Formula; Symmetry; System; Method; d_min(Rh–Si), q = -1 [Å]; Rh off-site displacement, q = -1 [Å]
GeSi3; P-4m2, tetragonal; Rh_Si center, chemically ordered alloy, 1c position with a first shell of 4 Si at a mean radius of 2.36 Å; HSE06 hybrid DFT; 2.28; 0.30